Simulation summary

We ran B2GP-PLYP-D3(BJ)//ωB97X-D3(BJ) on the gas-phase dissociation CH2NHMe → NHMe + CH2 (parent molecule: methylaminomethyl radical) (remark: not checked against measurements) and found that its BDE(0 K) is 4.20 eV. When the reaction SiH4(g) → SiH3* + H* (dissociative adsorption; SiH3 goes to the N atom and H to the Ga atom) at two bonded surface atoms (bare Ga and bare N) on adsorbate-free GaN(112̄0) (periodic surface cell, 1.14 nm²) is calculated with r2SCAN+rVV10 (remark: this method missed its lab check on barriers), the E_a from the adsorbed state is 0.45 eV, the saddle-point energy relative to the separated reactants is -0.25 eV, the reverse reaction barrier is 1.66 eV and the overall energy barrier (largest rise from any state to a later one) is 0.45 eV. We ran r²SCAN on a Zn atom (bonded to 4 O; 2.54 Å from the defect) at interstitial H (charge +1; as a hydroxyl; nearest metals Zn at 2.5 Å, Ga at 2.5 Å, Zn at 2.5 Å, Ga at 2.7 Å and Zn at 3.0 Å) in low-density a-InGaZnO₄ model with ρ = 5.53 g·cm⁻³ (remark: such values missed their lab check; a learned potential made the glass) and found that its ⁶⁷Zn quadrupole coupling C_Q (eQV_zz/h) is 23.8 MHz and its asymmetry parameter η of the electric field gradient tensor is 0.53. We ran HSE06 on interstitial N in polar orthorhombic zirconia (remark: a lower state may be missing; this method missed its lab check on levels) and found that its emission FWHM at room temperature for hole capture in charge state -1 is 0.78 eV. We ran r2SCAN+rVV10 on one H2 molecule in low-k organosilicate glass (SiCOH) with a 1:3 CH3:Si ratio (Si₃₀C₁₀O₅₅H₃₀ supercell) (site of lowest insertion energy in one supercell, nearest atom of the unperturbed glass 3.01 Å from its center, tightest contact H–O 2.67 Å, thermal motion neglected) (remark: the glass is a bond-switching model) and found that its Bader charge q_mol of the molecule is 0.00 e, its bond length r of the molecule is 0.746 Å, its max. glass-atom displacement is 0.05 Å and its strain energy E_strain of the host glass is 0.00 eV. We ran ωB97X-D3(BJ) on gaseous SiFCl3 (name: trichlorofluorosilane) and found that its silicon–fluorine distance is 1.579 Å, its distance between the central Si atom and a coordinating Cl atom is 2.012 Å, its angle Cl-Si-Cl is 110 degrees, its Cl-Si-F bond angle (min.) is 108 degrees and its widest Cl–Si–F angle is 109 degrees. When interstitial K in cubic diamond (carbon) is calculated with r²SCAN (remark: this charge state isn't settled), the nearest-neighbour K–C distance, charge state -1 is 1.85 Å and the nearest-neighbour K–C distance, charge state -2 is 1.87 Å. When Y at the Hf position in ferroelectric orthorhombic hafnium oxide (each chemical potential set to the energy per atom of the pure element) is calculated with rev-vdW-DF2 with HSE06 band edges (remark: not checked against measurements), the defect formation energy E^f for a mid-gap Fermi level is 0.38 eV and the preferred defect charge q with the electron chemical potential at mid-gap is -1 e. When the surface reaction MoO₂I₂(ads) + H(ads) → MoO₂I(ads) + HI(ads) on Mo(321) is calculated with harmonic transition-state theory on RPBE//rev-vdW-DF2 (remark: only an estimate, as no saddle converged), the base-10 logarithm of the per-site forward rate constant in s⁻¹ at 200 °C and unit coverages is -10.2, the base-10 logarithm of the per-site forward rate constant in s⁻¹ at 300 °C and unit coverages is -6.0 and the base-10 logarithm of the per-site forward rate constant in s⁻¹ at 400 °C and unit coverages is -3.1. We ran LDA on antipolar Pbca-Hf₀.₅Zr₀.₅O₂ with 12.5% of the host cations replaced by yttrium and 12.5% by tantalum (fully relaxed, single Hf₁₂Zr₁₂Y₄Ta₄O₆₄ SQS) (remark: not checked against measurements) and found that its energy relative to the polar orthorhombic Pca2_1 phase is -14.3 meV per formula unit. When a Si atom (bonded to 1 H at 1.48 Å and 3 Si at 2.34 to 2.40 Å; 0.6 Å into the Si from the interface) in a stack of HfO2 on Si(001) is calculated with HSE06 ΔSCF (remark: atoms' shifts narrowly missed their lab check; one small model of the interface; the frozen core made Si's shifts 12% too large in test molecules), the Si 2p binding energy shift relative to the average inside the Si layer is 0.00 eV. We ran ωB97M-V//ωB97X-D3(BJ) on the gas-phase dissociative electron attachment e⁻ + NiCl2(SMe2) → NiCl(SMe2) + Cl⁻ (remark: not checked against measurements) and found that its thermochemical threshold at 0 K is -0.42 eV. When interstitial H (Hᵢ) diffusion in osmium (Os) (P6₃/mmc) (excluding tunneling effects, slowest principal axis of D, parallel to the (001) plane) is calculated with r2SCAN + harmonic transition-state theory (remark: this method missed its lab check on activation energies), the log10 diffusivity (m²/s, T = 100 °C) is -17.0, the log10 diffusivity (m²/s, T = 400 °C) is -12.1, the log10 diffusivity (m²/s, T = 800 °C) is -9.9, the Arrhenius activation energy E_a of diffusion at 400 °C is 0.80 eV and the log10 of the diffusion pre-exponential factor D_0 (m²/s) at 400 °C is -6.1. We ran optB88-vdW//r2SCAN+rVV10 on the reaction OH* + EtOH → OEt* + H2O (EtOH = ethanol) on amorphous SiO₂ with a methylated surface, used as a model of SiOCH, having 2.8 Si-CH₃ and 1.4 OH per square nanometer (simulation cell cross-section 1.45 nm²) (remark: r2SCAN+rVV10 missed its lab check on barriers; one patch of a glass that a learned potential made; the slab may have a lower form) and found that its activation barrier relative to the adsorbed state is 1.27 eV and its E_TS − E(separated reactants) is 0.41 eV. When an unsupported 6-cation-layer (001) slab cleaved from ferroelectric o-Hf₀.₅Zr₀.₅O₂ (Pca21) (each surface takes up 3 H₂O per 26 Å² cell, polar direction c, Hf and Zr ordered in alternate layers, face polarities refer to the film as cut) is calculated with r2SCAN+rVV10 (remark: not checked against measurements), the total energy of the corresponding bulk phase relative to the bulk m-phase (P21/c) is 39.3 meV per cation. When the γ-line for a rigid shift of 1/3[1̄21̄0] on the (101̄0) plane of zinc oxide (ZnO) (P6₃mc) (slip between atomic layers 1.86 Å apart, 2% in-plane biaxial compression) is calculated with PBEsol on r2SCAN geometries (remark: not checked against measurements), the γ_us (normal relaxation only) is 935 mJ/m². We ran RPBE//rev-vdW-DF2 on AlHCl2 adsorbed on Ir(111) (remark: the same calculation in rev-vdW-DF2 missed its lab check on binding energies; a bond is so stretched that an adsorbate may be little more than its pieces) and found that its ΔG_ads (harmonic approximation, 200 °C, 10 Pa) is -0.84 eV, its ΔG_ads (harmonic approximation, 300 °C, 10 Pa) is -0.59 eV and its ΔG_ads (harmonic approximation, 400 °C, 10 Pa) is -0.33 eV. When the dissociation of adsorbed SiCl₂ into adsorbed SiCl and Cl on Ru(0001) is calculated with rev-vdW-DF2, the r(Cl···Si) of the scissile bond in the transition structure is 2.55 Å, the absolute value of the transition-state imaginary frequency, frozen slab is 106 1/cm, the transition-state net Bader charge of the adsorbate is 0.02 e and the zero-point energy contribution to the forward activation barrier is -0.01 eV. We ran r2SCAN+rVV10 on CoCp(CO)2 adsorbed on bare Si(100), with buckled dimers (p(2×2)) (not dissociated, surface concentration 0.85E14 cm-2) (remark: partly dissociated, with a bond stretched by over 18%) and found that its length of the shortest adsorbate-to-surface Co-Si bond is 2.32 Å, its length of the shortest adsorbate-to-surface C-Si bond is 1.91 Å, its maximum adsorption-induced Co–C bond length change is 0.605 Å, its largest change in C–C bond distance upon adsorption is 0.103 Å and its maximum adsorption-induced C–H bond length change is 0.025 Å. When P42/nmc tetragonal Hf₀.₅Zr₀.₅O₂, In on 18.8% of cation sites, compensating O vacancies on 4.69% of O sites (fully relaxed, single Hf₁₃Zr₁₃In₆O₆₁ SQS) is calculated with r²SCAN (remark: not checked against measurements; the tetragonal cell is distorted, and is tetragonal only on average; nearer to cubic than to tetragonal), the tr(ε_∞)/3 is 4.79. When the elementary step AlH₃Cl(ads) + Cu(ads) → AlH₂Cl(ads) + CuH(ads) on θ-CuAl₂(001) with Al termination is calculated with optB88-vdW//rev-vdW-DF2 (remark: this method puts whole depositions too far uphill; the surface itself rearranges), the surface reaction energy ΔE, each adsorbate in its own cell is 0.07 eV. When the gas-phase reaction AlH3(N(CH3)3) → AlH2(N(CH3)3) + H is calculated with a collision-limit estimate on ωB97M(2)//PBE0-D3(BJ) with Lindemann falloff (remark: not checked against measurements), the log10 of the upper limit to the rate constant in s⁻¹ at 300 °C in 100 Pa of N₂ is -16.8. We ran r²SCAN on a Ga atom (bonded to 5 O; 3.91 Å from the defect) at interstitial H (charge +1; as a hydroxyl; nearest metals Zn at 2.2 Å, Zn at 2.4 Å, Zn at 2.5 Å, Ga at 2.7 Å and Zn at 2.9 Å) in amorphous gallium-zinc oxide (2:1 Ga:Zn) (remark: such values missed their lab check; a learned potential made the glass) and found that its C_Q (e²qQ/h) of ⁷¹Ga is 10.1 MHz and its asymmetry parameter η of the electric field gradient tensor is 0.26. When a primary knock-on germanium atom in germanium (Ge) (Fd3̄m) (PKA coordinated by 4 Ge, 144-atom supercell, 0 K, recoil direction [0.69 1 -0.38], 54° from the direction to a bonded neighbor, impact parameter 1.3 Å with the Ge atom 4.5 Å ahead) is calculated with r2SCAN molecular dynamics (remark: not checked against measurements; may depend on the cell's size, as an interstitial ended nearer an image of its vacancy; from the kinematics of one head-on collision with a free atom), the E_min of Xe ions to transfer E_d (any surviving defect) is 28.3 eV and the knock-on threshold E_th (incident electron energy, any stable defect) is 557 keV.